Simulation summary

| crystal | symmetry | theory | cell volume per atom [Å^3/atom] |
|---|---|---|---|
| GeV4Se4S4 | F-43m, #216 | r²SCAN | 20.1 |